1. Al1 As4 Ga4 P1 [Cm, no. 8]: GGA-PBE hole effective mass (harmonic mean over directions) 0.114 m₀
2. YAlN2 [Pm]: GGA-PBE hole effective mass (harmonic mean over directions) 0.576 m₀
3. AlGa3P4 [P-43m]: WC hole effective mass (harmonic mean over directions) 0.241 m₀
4. half-Heusler TaFeSb [F-43m], +1% biaxial strain in the (001) plane: GLLB-SC hole effective mass (harmonic mean over directions) 1.028 m₀